Simulation summary

A neutral Hf-on-Ba antisite (site 2 of 2) in Ba3HfTi2O9 (Pmm2) (30-atom cell, from the pure elements) was studied in PBE (remark: doubtful), where its formation energy equals 2.4 eV.